DFT results

At the AM05 level, Hf6C5 [C2/m] (+1.6% biaxial strain in the (001) plane) shows a theoretical VBM–CBM gap of 0.0 eV. According to LAK, Ga$_{2}$PN [P$\bar{4}$m2] has a theoretical VBM–CBM gap of 0.3 eV.